- KCuCoS2 (space group I-4m2): DFT-r2SCAN net moment 0.00 μB per atom
- TlHg2F3 (space group P4/nmm): DFT-PBE density 8.41 g/cm³, energy above competing phases 16 meV/atom, cohesive energy 2.34 eV/atom